Computed values

According to r2SCAN+rVV10, orthorhombic titanium niobium carbide Ti<sub>3</sub>NbC<sub>4</sub> (Cmmm) has a volume of 10.4 Å³/atom.